Task: estimate the DFT (r2SCAN) result for Y2CuGe (Amm2, No. 38).
Answer: unscreened intraband plasma energy 2.48 eV, unscreened plasma energy (minimum over polarisation directions) 1.72 eV, energy of the lowest plasmon mode 13.95 eV, absorptance averaged over the solar spectrum in the opaque limit 52 %, visible transmittance T_vis at a film thickness of 10 nm 32 % and spectral extent of optical hyperbolicity 0.00 eV